Calculated properties

We ran r²SCAN on an Al atom (bonded to 3 O at 1.76 to 2.05 Å and 2 W at 2.62 to 3.13 Å; 2.3 Å into the amorphous Al2O3 from the electrode's outer plane) in a stack of amorphous Al2O3 between W(110) electrodes (remark: one small model of the interface; the stack has a lower, rebuilt form) and found that its ground-state Bader charge of Al is 2.32 e and its screening charge (electrons gained) on the core-hole atom in bands within roughly 1 eV of E<sub>F</sub> is 0.05.
When a surface Al atom (bonded to 5 O, and to O of the adsorbate; 1.9 Å below the adsorbate-free surface's top heavy atom) beside intact adsorbed SiMe3(OEt) on amorphous Al<sub>2</sub>O<sub>3</sub> with 7.2 OH groups/nm² (adsorbate coverage of 0.90 per nm²) is calculated with r2SCAN on r2SCAN+rVV10 geometries (remark: one small patch, and a learned potential made the glass; the surface is metastable, as it has a lower form), the ground-state Bader charge of Al is 2.52 e and the Al Bader charge (core-hole state, incl. hole charge) is 2.97 e.
We ran r²SCAN on an oxygen-on-nitrogen substitution paired with a vacant nitrogen site in wurtzite aluminium nitride (charge state 0) and found that its Bader partial charge q on one aluminum atom lying 1.0 Å from the defect center is 1.10 e, its Bader partial charge q on one aluminum atom lying 1.9 Å from the defect center is 2.15 e, its 2-atom average of the Al net atomic charge (Bader) at 2.4 Å from the defect center is 2.40 e, its Bader partial charge q on one nitrogen atom lying 2.6 Å from the defect center is -2.40 e, its 2-atom average of the Al net atomic charge (Bader) at 3.2 Å from the defect center is 1.71 e and its Bader partial charge q on one aluminum atom lying 3.3 Å from the defect center is 2.41 e.
When a surface Al atom (bonded to 6 Ni and 2 Al, and to Cl of the adsorbate; 0.2 Å above the adsorbate-free surface's top heavy atom; one of 2 alike) beside intact adsorbed AlMeCl2 on pristine NiAl (110) facet (adsorbate coverage of 1.08 per nm²) is calculated with r2SCAN on r2SCAN+rVV10 geometries, the ground-state Bader charge of Al is 1.72 e and the Al Bader charge (core-hole state, incl. hole charge) is 0.27 e.
We ran r2SCAN on r2SCAN+rVV10 geometries on a surface Al atom (bonded to 6 Ru and 3 Al, and to C of the adsorbate; level with the adsorbate-free surface's top heavy atom) beside reacted CF (split into C (on Al and Ru) and F (on Al and Ru)) on pristine RuAl (110) facet (adsorbate coverage of 1.00 per nm²) (remark: other products may be lower) and found that its ground-state Bader charge of Al is 1.83 e and its Al Bader charge (core-hole state, incl. hole charge) is 0.51 e.
We ran r²SCAN on an interstitial aluminum atom in N<sub>3</sub>Nb<sub>4</sub> (#139) and found that its Bader charge on Al is 0.74 e, its Al site moment, m(Al) is 0.0 μB, its relaxation volume is 14.0 Å^3 and its nearest Al–Nb separation is 2.36 Å.
When an aluminum-on-silicon substitution paired with a sulfur-on-oxygen substitution in α-quartz silicon dioxide (#154) (charge +1, atom: Al with 4 O at 1.68 to 1.96 Å, part of the defect) is calculated with r²SCAN, the ground-state Bader charge of Al is 2.49 e.
When an Al atom (in C4H10AlO; bonded to O and C, and to Ni and Si of the surface) of reacted AlMe2(OiPr) (split into C4H10AlO (on Ni and Si) and CH3 (on Si)) on bare NiSi(010), in the setting Pnma, whose b is the shortest axis (coverage 0.44 per nm²) is calculated with r2SCAN on r2SCAN+rVV10 geometries (remark: the thin slab distorts; the surface is metastable, as it has a lower form; other products may be lower), the ground-state Bader charge of Al is 2.08 e, the Al Bader charge (core-hole state, incl. hole charge) is 1.20 e and the change in adsorbate Bader electron population from the ground state to the core-hole state (overestimates electron transfer) is 1.71.